{"compound": "IrNiGe2", "space_group": "Pmn21", "method": "MS2", "density of states within about 0.2 eV of the Fermi energy [states/eV per atom]": 0.170}